First-principles data

Q: What does PET-OMAD-S (machine-learned potential) give for SnSi4C5 (I-4)?
A: The bulk modulus K is 196 GPa.

Q: What does PET-OMAD-S (machine-learned potential) give for Pd2Zr3Hf (P4mm)?
A: The bulk modulus K is 124 GPa.

Q: What does GGA-PBEsol give for Cd2BeSTe2 (P63mc)?
A: The bulk modulus K is 51 GPa.

Task: estimate the GGA-PBEsol result for YScSe3 (P21/m).
Answer: bulk modulus K 36 GPa

Q: What does GGA-PBEsol give for GaMgAsO (Pca21)?
A: The bulk modulus K is 81 GPa.

Task: estimate the GGA-PBEsol result for ZnPtHfSc (P4mm).
Answer: bulk modulus K 126 GPa

Q: What does MACE-MPA-0 (machine-learned potential) give for CoIrSi2 (P21)?
A: The bulk modulus K is 268 GPa.

Task: estimate the GGA-PBEsol result for Al3AgLi2Te6 (P31m).
Answer: bulk modulus K 44 GPa

Task: estimate the r2SCAN meta-GGA result for AgInGeTeS3 (P1).
Answer: bulk modulus K 32 GPa

Task: estimate the PET-OMat-S (machine-learned potential) result for Al3PtZr3Ge2 (P-62m).
Answer: bulk modulus K 119 GPa

Q: What does GGA-PBEsol give for HfMoTiC3 (P3m1)?
A: The bulk modulus K is 183 GPa.

Q: What does BLYP give for Ti2HgZnO6 (R3)?
A: The bulk modulus K is 125 GPa.